1. tetragonal Au3 Mg2 Sn1 in P4/mmm: r2SCAN meta-GGA elastic constant C11 102 GPa, elastic constant C12 83.4 GPa, elastic constant C13 81.5 GPa, elastic constant C33 109 GPa, elastic constant C44 27.4 GPa, elastic constant C66 33.1 GPa
2. monoclinic Cs5 H6 Rb1 in C2/m: r2SCAN+rVV10 electric field gradient V_zz at Rb -0.24 ×10²¹ V/m², η_Q(Rb) 0.48, absolute value of the nuclear quadrupole coupling constant of rubidium 0.767 MHz, highest zero-field quadrupole resonance frequency of the Rb nuclei 0.398 MHz
3. triclinic Ag1 F6 Sn1 in P-1: r2SCAN meta-GGA slope of E_g versus pressure -1.8 meV/GPa, calculated V(dE_g/dV) 0.03 eV, calculated hydrostatic deformation potential of the lowest direct gap (dE/d ln V) 0.06 eV, d(log moment)/d(log volume) -0.04, bulk modulus −V(∂P/∂V) 19.7 GPa
4. Hg2CrPaO6 in R-3: HSE06 hybrid DFT calculated minimum direct band gap 2.60 eV, calculated SOC-corrected band gap 2.26 eV
5. triclinic Nb3 O24 Sc11 in P1: r2SCAN meta-GGA volume per atom 11.3 Å3/atom
6. orthorhombic La1 Li1 S3 Sr1 in Pnma: r2SCAN meta-GGA electron band mass 0.88 m0
7. hexagonal Co1 Se2 Ti3 Zr3 in P-62m: r2SCAN meta-GGA compression modulus 140 GPa
8. rhombohedral F4 Ra1 in R-3m: r2SCAN meta-GGA ⟨q_Bader⟩(Ra) 1.80 e, ⟨q_Bader⟩(F) -0.45 e
9. tetragonal Ga2 Mn1 Nb1 in P4/mmm: r2SCAN meta-GGA number of electrons in occupied 4p states per Ga atom 2.3, mean energy of the filled gallium 4p states measured from the Fermi level -3.86 eV
10. CsAg5F8 in C2/m: r2SCAN meta-GGA g(E_F) 0.22 per eV per atom
11. tetragonal Al2 Nb1 Ni8 Rh1 in P4/mmm: r2SCAN meta-GGA spontaneous magnetization 0.14 T, spin polarisation P(E_F) -76 %
12. tetragonal Cs1 I2 Tl1 in P4/mmm: HSE06 hybrid DFT calculated minimum direct band gap 3.84 eV, calculated SOC-corrected band gap 2.93 eV, calculated direct gap E_g,dir with spin-orbit coupling included 3.31 eV